Calculated properties

Within PBEsol, CaSn (space group Cmcm) is found to have a transverse acoustic velocity v_T in polycrystalline form of 2.315 km/s and a Debye temperature Θ_D from the average sound velocity of 248.3 K.